Computed values

formula & symmetry & system & functional & remark & result \\
\hline
aqueous cleavage of the B-N bond of B(OH)2-NHBH2 (a cluster model of boron nitride) by water & - & model with 3 extra explicit waters, reacting associatively in pure water & ωB97M-V/SMD//B3LYP-D4 & this method missed its lab check & free energy of the pre-reaction complex with respect to the isolated reactants at 25 °C 17.3 kJ mol⁻¹; ΔG of TS1 for B-O bond formation at 25 °C with respect to the separate reactants 49.9 kJ mol⁻¹; free energy of the adduct intermediate relative to the isolated reactants at 25 °C 41.9 kJ mol⁻¹; ΔG(separated reactants → TS2) for B–N bond cleavage with 4 transfers of H at 25 °C 106.2 kJ mol⁻¹; relative Gibbs energy of the post-reaction complex (25 °C, separated reactants as zero) -17.4 kJ mol⁻¹ \\
unsupported (001) nanosheet comprising 6 cationic layers of t-HfO2 (P42/nmc) & - & hkl in the 3.6 × 3.6 × 5.2 Å cell setting, 3 H2O/25 Å² adsorbed on each face & LDA on r²SCAN+rVV10 geometries & not checked against measurements & energy of the parent bulk crystal relative to the bulk monoclinic (P21/c) phase 114.6 meV per cation \\
a-InGaZnO4 (low density, 5.24 g/cc) & - & O atom (bonded to 2 Ga and 1 Zn; 3.21 Å from the defect) at interstitial H (charge -1; as H on metal; nearest metals Ga at 1.6 Å, Zn at 1.8 Å, Ga at 3.0 Å, Zn at 3.2 Å and Ga at 3.3 Å) & DFT (r2SCAN) & not checked against measurements; a learned potential made the glass; usually not the lowest form at this charge; without the cell's charged background, about 0.2 eV higher per unit of positive charge; with the core hole its sign may differ & initial-state contribution to the O 1s binding energy shift from the average over O atoms in the defect-free film -0.10 eV; O 1s binding energy shift in the initial-state approximation, relative to the same atom without the defect 0.17 eV \\
bare NiAl(110) & - & Cl atom (bonded to Si; one of 2 alike) of intact adsorbed SiCl2, coverage 1.08 per nm² & r²SCAN ΔSCF on r²SCAN+rVV10 geometries & not checked against measurements & Cl 2p3/2 binding energy shift relative to Cl bonded to Si in gas-phase SiCl2 (work function of the adsorbate-free surface added) -2.40 eV; initial-state contribution to the Cl 2p3/2 core-level shift relative to Cl bonded to Si in gas-phase SiCl2, with the work function of the adsorbate-free surface added 0.03 eV; core-hole screening part of the Cl 2p3/2 CLS relative to Cl bonded to Si in an isolated SiCl2 molecule, with the pre-adsorption surface work function added to the binding energy -2.43 eV \\
anatase (titanium(IV) oxide) & - & point defect Ta_i & DD-RSH-CAM & a lower state may be missing; an unsure finite-size correction; this method missed its lab check on levels & 0–0 transition energy for hole capture starting from charge state +4 3.90 eV; relaxation energy for hole capture in charge state +4 1.29 eV; ⟨ħω⟩ (h⁺ capture, initial q = +4) 83 meV; Huang–Rhys factor (lower bound) for hole capture in the +4 charge state 15.6; classical barrier for nonradiative hole capture in charge state +4 1.33 eV; emission maximum assuming radiative hole capture by a center of charge +4 2.62 eV \\
PF2* on Rh(111) & - & - & rev-vdW-DF2 & this method missed its lab check & E_form (ref. HF(g), PH3(g), H2(g)) -2.91 eV \\
Ta2B (ditantalum boride) & I4/mcm & structure optimized with r2SCAN & HSE06 + Boltzmann transport with a constant relaxation time & the same calculation in r2SCAN missed its lab check on Hall coefficients for a constant mean free path; the lattice has imaginary phonons at 295 K in one or more functionals; so anisotropic that a polycrystal's value can lie far from the mean & ordinary RH at 295 K (H ∥ a, low-field limit, negative if electron-like) -1.27 ×10⁻¹⁰ m³/C; weak-field ordinary Hall constant at 295 K for a c-axis field (positive if hole-like) 1.45 ×10⁻¹⁰ m³/C; ordinary RH at 295 K (low-field limit, directional average, negative if electron-like) -0.360 ×10⁻¹⁰ m³/C \\
gaseous MoI5 & - & name: molybdenum pentaiodide & PBE0-D3(BJ)//ωB97X-D3(BJ) & not checked against measurements; a ground state's spin is unsure & IE_ad (rearranged cation structure) 7.96 eV \\
SiO2 on Si(001) (model 2) & - & Si dangling bond (backed by three Si, a centre of the Pb family) near the interface, 1.1 Å into the Si from interface 1 & DFT (r2SCAN) & one site in one model; the same calculation in HSE06 failed its lab check & (0/-1) charge transition level above the Si VBM 0.73 eV \\
gaseous chlorodimethylindium (InMe2Cl) & - & Cl atom (bonded to In), isolated molecule & RPBE ΔSCF on r²SCAN+rVV10 geometries & its lab check passed, but lacked some of these elements & EB(Cl 2p3/2) (E_vac = 0, calibrated to one experimental line) 204.20 eV; Cl 2p3/2 binding energy shift relative to Cl bonded to H in gas-phase HCl -3.19 eV \\
α-quartz SiO2(0001) with 9.7 F per nm² & - & recoil ejection of F from the surface, kick along the outward normal to the F atom, which has 1 F-Si bond to the surface and is outermost, 1.44 nm² cell at 0 K, one trajectory after a recoil of 8.681 eV & r²SCAN molecular dynamics & - & magnetization integrated over the atomic spheres of the F at 5.97 fs 0.00 Bohr magnetons; magnetization integrated over the atomic spheres of the F at 13.07 fs 0.00 Bohr magnetons; magnetization integrated over the atomic spheres of the F at 22.09 fs 0.36 Bohr magnetons; magnetization integrated over the atomic spheres of the F at 33.62 fs 0.58 Bohr magnetons; magnetization integrated over the atomic spheres of the F at 47.55 fs 0.64 Bohr magnetons; magnetization integrated over the atomic spheres of the F at 63.38 fs 0.62 Bohr magnetons \\
one adsorbed ruthenium atom at a step with a triangular microfacet (B type) on the (111) surface of iridium & - & - & RPBE & the same calculation in r2SCAN+rVV10 missed its lab check on barriers; functionals disagree on its spin & Ed on the upper terrace (hop mechanism) 0.278 eV; diffusion barrier for hopping along the lower step edge 0.673 eV; Ea for step descent by hopping (initial state at the upper step edge) 0.272 eV; Ehrlich–Schwoebel barrier for hopping (step-descent saddle energy minus terrace saddle energy) 0.018 eV; push-out barrier for step descent, from the upper edge 0.468 eV; Ehrlich-Schwoebel (ES) barrier, exchange mechanism, as descent saddle minus terrace saddle 0.214 eV \\
single adsorbed iridium atom on (100)-oriented copper strained 1.5% in biaxial tension & - & - & transition-state theory on r²SCAN+rVV10 & not checked against measurements; the prefactor is assumed, and may be tenfold off & rate constant kex(25 °C) per path for exchange with a surface atom 4100 s⁻¹; rate constant kex(100 °C) per path for exchange with a surface atom 250000 s⁻¹; rate constant kex(250 °C) per path for exchange with a surface atom 2.7e+07 s⁻¹; rate constant kex(400 °C) per path for exchange with a surface atom 3.6e+08 s⁻¹ \\
R-type WSe2 homobilayer with AbA AbA stacking & - & compressed along the stacking direction at 0.5 GPa, stacking written bottom first, anions in caps & optB86b-vdW & not checked against measurements; sensitive to the choice of valence shells & energy (enthalpy) difference with respect to the AbA BcB configuration 88.69 meV per unit cell; vertical distance between the nearest atomic planes of adjacent layers 3.720 Å \\
protolytic cleavage of a ligand from TiCl4 by HN(CH3)2 yielding Ti(N(CH3)2)Cl3 and HCl in the gas phase & - & - & r²SCAN-D4//ωB97X-D3(BJ) & the same calculation in ωB97M-V missed its lab check on transition metals' reaction enthalpies & 298 K reaction enthalpy 31.0 kJ mol⁻¹ \\
amorphous indium gallium zinc oxide with an atomic ratio of In:Ga:Zn = 1:1:2 & - & Zn atom (neighbours O at 1.84, 1.92 and 1.95 Å; nearest metal In at 2.89 Å; 2.16 Å from the defect) at an O vacancy (charge +1; the missing O was bonded to 1 In, 1 Ga and 2 Zn; nearest metals Ga at 1.7 Å, Zn at 2.2 Å, In at 2.4 Å, Zn at 2.9 Å and Ga at 3.2 Å) & HSE06 on r²SCAN geometries & a learned potential made the glass; this form is never the stable one in HSE06 & s-projected atomic spin population (PAW sphere) 0.008 electrons; p-electron spin moment of the atom within its PAW sphere 0.019 electrons; local d spin magnetization in the PAW sphere 0.011 electrons \\
clean (0001) surface of ruthenium & - & Cl atom (bonded to 3 Ru of the surface) of reacted HfCp2Cl2 (split into C10H10ClHf (on Ru) and Cl (on Ru)), θ = 0.99 nm⁻² & r²SCAN on r²SCAN+rVV10 geometries & other products may be lower & ground-state Bader charge of Cl -0.53 e; Bader charge of Cl with the core hole (hole charge included) -0.06 e; increase in the adsorbate's Bader electron population with the core hole (an overestimate of the charge transfer) 0.61 \\
OH-terminated amorphous Al2O3 (7.2 OH nm⁻²) & - & bis(cyclopentadienyl)dihydridomolybdenum adsorbed on a full inhibitor layer of acetic acid (bound by AcOH + OH* → C2H3O2* + H2O; 5.4 per nm²), 1.11 nm² of surface per supercell & transition-state theory on r²SCAN+rVV10 & not checked against measurements; one patch of a glass that a learned potential made; the reference layer relaxed to a lower form; the slab has a lower form; with estimated vibrations & Arrhenius desorption activation energy of the intact molecule at 250 °C 0.53 eV; log10 of the frequency factor for molecular desorption in s⁻¹ at 250 °C 17.0; log10[k_des,mol (s⁻¹)] at 150 °C 10.7; log10[k_des,mol (s⁻¹)] at 250 °C 12.0; log10[k_des,mol (s⁻¹)] at 350 °C 12.8 \\
neutral Br atom interacting with a neutral Nb atom in vacuum & - & Br → Nb (at rest), vs. E_lab, classical scattering on the repulsive part of V(r), lowest state found & scalar-relativistic r²SCAN & not checked against measurements & nuclear stopping cross section per target atom at a projectile energy of 186 eV 442 eV Å²; nuclear stopping cross section per target atom at a projectile energy of 558 eV 821 eV Å²; nuclear stopping cross section per target atom at a projectile energy of 1860 eV 1440 eV Å²; nuclear stopping cross section per target atom at a projectile energy of 5580 eV 2280 eV Å² \\
(0001)-oriented β-Si3N4 with surface concentrations of 6.0 × 10¹⁴ NH2/cm² and 6.0 × 10¹⁴ NH/cm² & - & C atom (in C7H9Ru; bonded to 3 H and C) of the adsorbed product of the step N-H* + Ru(EtCp)2 → N-Ru(EtCp)* + EtCpH, θ = 0.67 nm⁻² & r²SCAN on r²SCAN+rVV10 geometries & the product may have lower forms & ground-state Bader charge of C 0.02 e; Bader charge of C with the core hole (hole charge included) -1.12 e; increase in the adsorbate's Bader electron population with the core hole (an overestimate of the charge transfer) 0.10 \\
H2S on bare La2O3(0001) in its hexagonal polymorph & - & undissociated, 0.83 molecules/nm² & RPA@PBEsol//r²SCAN+rVV10 & not checked against measurements; at best metastable, as a reacted form is lower in r2SCAN+rVV10 & binding energy to the surface (negative if bound) -0.30 eV \\
wurtzite CoO(0001) with 5.7 bridging OH per nm² (a model of cobalt's native oxide) & - & reaction O-H* + HfCp(OMe)3 → O-Hf(C5H5)(OMe)2* + MeOH (HfCp(OMe)3 = (cyclopentadienyl)trimethoxohafnium), 1.40 nm² cell, gas at 10 Pa & transition-state theory on HSE06-D3(BJ)//r²SCAN+rVV10 & not checked against measurements & Arrhenius activation energy for desorption of the gaseous product at 250 °C 0.50 eV; base-10 logarithm of the product desorption rate constant in s⁻¹ at 250 °C 12.2 \\
glassy Al2SiO5 & - & reaction Al-O + HF → Al-F + H-O of one molecule with one Al-O bond, at one 1.72 Å bond picked for a low transition state, with the attacked Al bonded to 4 O, and the leaving O to 1 Si and 1 Al at an angle of 156° to the bond, in the product & r²SCAN+rVV10 & a learned potential made the glass; other bonds change too; the molecule splits at another bond first; the attacked bond doesn't fully break & net charge on the attacked Al by Bader partitioning 2.53 e; Bader effective charge of the departing O atom -1.55 e; q_Bader(F of the molecule) -0.90 e; Bader charge of the transferred hydrogen 0.68 e \\
amorphous In-Ga-Zn oxide (In:Ga:Zn = 3:1:1) & - & O atom (bonded to 2 In and 1 Ga at 1.84 to 2.10 Å), defect-free, quenched sample 1 & LAK on r²SCAN geometries & such values missed their lab check; a learned potential made the glass & nuclear quadrupole coupling constant C_Q of ¹⁷O 5.05 MHz \\